Calculated properties

According to r2SCAN, polar orthorhombic (Pca21) ZrO2 with Ce on 6.25% of the cation sites, with the dopants filling adjacent cation planes in turn, normal to the polar phase's b axis (stress-free, Zr30Ce2O64 cell, single domain, axis 1 the long one and 3 along the polarization as counted from fluorite) (remark: not checked against measurements) has a d33 piezoelectric coefficient of -2.5 pm/V, a d31 piezoelectric coefficient of -3.7 pm/V, a d32 piezoelectric coefficient of -3.0 pm/V, a d15 piezoelectric coefficient of -3.4 pm/V, a d24 piezoelectric coefficient of 8.8 pm/V and an effective d33,f of a film clamped by its substrate, along c of -4.51 pm/V.
According to PBEsol, wurtzite AlN co-doped with Ti on 8.33% of cation sites and C on 8.33% of anion sites (unstressed single-domain crystal, disorder represented by a single Al$_{44}$Ti$_{4}$C$_{4}$N$_{44}$ quasirandom cell) (remark: the same calculation in r2SCAN+rVV10 missed its lab check) has a d33 piezoelectric coefficient of 8.9 pm/V, a d31 piezoelectric coefficient of -3.4 pm/V, a d15 piezoelectric coefficient of -2.6 pm/V and an effective d33,f of a film clamped by its substrate, along c of 6.24 pm/V.
According to HSE06, w-AlN with Be at 18.8% of the metal sites and charge-balancing vacancies at 6.25% of the N sites (unstressed single-domain crystal, disorder represented by a single Al$_{39}$Be$_{9}$N$_{45}$ quasirandom cell) (remark: the same calculation in r2SCAN+rVV10 missed its lab check) has a d33 piezoelectric coefficient of 5.8 pm/V, a d31 piezoelectric coefficient of -2.3 pm/V, a d15 piezoelectric coefficient of -2.3 pm/V and an effective d33,f of a film clamped by its substrate, along c of 4.29 pm/V.
At the HSE06 level, wurtzite GaN alloyed with Ca and Si at 4.17% and 4.17% of the cation sites, respectively (unstressed single-domain crystal, disorder represented by a single Ga$_{44}$Ca$_{2}$Si$_{2}$N$_{48}$ quasirandom cell) (remark: the same calculation in r2SCAN+rVV10 missed its lab check) shows a d33 piezoelectric coefficient of 2.9 pm/V, a d31 piezoelectric coefficient of -1.5 pm/V, a d15 piezoelectric coefficient of -3.3 pm/V and an effective d33,f of a film clamped by its substrate, along c of 2.12 pm/V.
At the HSE06 level, wurtzite ZnO doped with 16.7% Mg on the cation sites (unstressed single-domain crystal, disorder represented by a single Zn$_{40}$Mg$_{8}$O$_{48}$ quasirandom cell) (remark: the same calculation in r2SCAN+rVV10 missed its lab check) shows a d33 piezoelectric coefficient of 10.9 pm/V, a d31 piezoelectric coefficient of -5.2 pm/V, a d15 piezoelectric coefficient of -9.7 pm/V and an effective d33,f of a film clamped by its substrate, along c of 5.89 pm/V.
According to r2SCAN, wurtzite AlN doped with 33.3% Er on the cation sites (unstressed single-domain crystal, disorder represented by a single Al$_{32}$Er$_{16}$N$_{48}$ quasirandom cell) (remark: the same calculation in r2SCAN+rVV10 missed its lab check) has a d33 piezoelectric coefficient of 15.8 pm/V, a d31 piezoelectric coefficient of -6.7 pm/V, a d15 piezoelectric coefficient of -4.3 pm/V and an effective d33,f of a film clamped by its substrate, along c of 8.72 pm/V.
At the HSE06 level, polar orthorhombic (Pca21) Hf0.5Zr0.5O2 with In on 12.5% of the cation sites and Nb on 12.5% of the cation sites (stress-free, one quasi-random Hf12Zr12In4Nb4O64 cell, single domain, axis 1 the long one and 3 along the polarization as counted from fluorite) (remark: not checked against measurements) shows a d33 piezoelectric coefficient of -2.5 pm/V, a d31 piezoelectric coefficient of -13.3 pm/V, a d32 piezoelectric coefficient of -1.4 pm/V, a d15 piezoelectric coefficient of -8.2 pm/V, a d24 piezoelectric coefficient of 6.2 pm/V and an effective d33,f of a film clamped by its substrate, along c of -5.01 pm/V.
At the LDA level, wurtzite AlN alloyed with Mg and Ge at 25% and 25% of the cation sites, respectively (unstressed single-domain crystal, disorder represented by a single Al$_{24}$Mg$_{12}$Ge$_{12}$N$_{48}$ quasirandom cell) (remark: the same calculation in r2SCAN+rVV10 missed its lab check) shows a d33 piezoelectric coefficient of 6.0 pm/V, a d31 piezoelectric coefficient of -2.6 pm/V, a d15 piezoelectric coefficient of -3.8 pm/V and an effective d33,f of a film clamped by its substrate, along c of 4.32 pm/V.
At the r2SCAN+rVV10 level, wurtzite AlN with Zn on 16.7% of the cation sites and Ta on 8.33% of the cation sites (stress-free, one quasi-random Al36Zn8Ta4N48 cell, single domain) (remark: this method missed its lab check) shows a d33 piezoelectric coefficient of 6.6 pm/V, a d31 piezoelectric coefficient of -2.6 pm/V, a d15 piezoelectric coefficient of -2.7 pm/V and an effective d33,f of a film clamped by its substrate, along c of 4.79 pm/V.
According to LDA, polar orthorhombic ZrO$_{2}$ (space group 29) with cation-site Cr at 12.5% and compensating O vacancies on 3.12% of the O sublattice (cell and ions relaxed to zero stress, single Zr$_{28}$Cr$_{4}$O$_{62}$ SQS cell, single-domain state, 1 along the long axis, 3 along P measured from the fluorite phase) (remark: not checked against measurements) has a d33 piezoelectric coefficient of -2.3 pm/V, a d31 piezoelectric coefficient of 1.4 pm/V, a d32 piezoelectric coefficient of -3.5 pm/V, a d15 piezoelectric coefficient of 0.4 pm/V, a d24 piezoelectric coefficient of 10.7 pm/V and an effective d33,f of a film clamped by its substrate, along c of -3.19 pm/V.
At the r2SCAN level, Pca2₁ ZrO$_{2}$ with 3.12% Ce on the cation sites (cell and ions relaxed to zero stress, single Zr$_{31}$CeO$_{64}$ SQS cell, single-domain state, 1 along the long axis, 3 along P measured from the fluorite phase) (remark: not checked against measurements) shows a d33 piezoelectric coefficient of -2.1 pm/V, a d31 piezoelectric coefficient of -3.8 pm/V, a d32 piezoelectric coefficient of -3.0 pm/V, a d15 piezoelectric coefficient of -3.5 pm/V, a d24 piezoelectric coefficient of 8.7 pm/V and an effective d33,f of a film clamped by its substrate, along c of -4.09 pm/V.
According to HSE06, wurtzite Ga$_{0.75}$Sc$_{0.25}$N doped with 12.5% La on the cation sites (unstressed single-domain crystal, disorder represented by a single Ga$_{30}$Sc$_{12}$La$_{6}$N$_{48}$ quasirandom cell) (remark: the same calculation in r2SCAN+rVV10 missed its lab check) has a d33 piezoelectric coefficient of 14.7 pm/V, a d31 piezoelectric coefficient of -6.1 pm/V, a d15 piezoelectric coefficient of -4.9 pm/V and an effective d33,f of a film clamped by its substrate, along c of 8.42 pm/V.